Calculated properties

MnCl2, sheet, on the lattice of MgCl2
functional: GGA-PBE
net spin moment: 1.67 μ_B/atom

orthorhombic Nb2TiVO8 (Cmm2)
functional: HSEsol
net spin moment: 0.25 μ_B/atom